Simulation summary

| Crystal | Symmetry | System | Method | Remark | Surface energy [J/m²] |
|---|---|---|---|---|---|
| Ba8Sr7Hg(O2)16(110) | P1 | - | DFT (r2SCAN) | - | 0.36 |
| Fe8Ga(11-1) | C2/m | - | DFT (r2SCAN) | - | 2.50 |
| Li3Ta5V3Fe3Co5Si8(0001) | R3m | no spin | DFT (r2SCAN) | may be polar | 2.10 |
| Tl2Ag5In5(SO4)12 | P2/m | (10-1) surface | DFT (r2SCAN) | - | 0.37 |
| Sr5Si2N6 | C2/c | (11-2) surface | DFT (r2SCAN) | - | 0.91 |
| Lu2MgZrN4(100) | I4/mmm | - | DFT (r2SCAN) | - | 1.24 |
| Ag2Al3C | P-3m1 | (01-12) surface | DFT (r2SCAN) | - | 0.98 |
| CaCdZn2F8(110) | I-4 | - | DFT (r2SCAN) | - | 0.82 |
| AlB2-type VB2(10-11) | P6/mmm | - | DFT (r2SCAN) | - | 2.14 |
| Ac3BiS3 | R3c | (02-21) surface | r²SCAN+rVV10 | - | 0.78 |
| SrNi4B(011) | Pnma | no spin | DFT (r2SCAN) | - | 1.35 |
| Y2AlN3(102) | Pnma | - | DFT (r2SCAN) | - | 1.69 |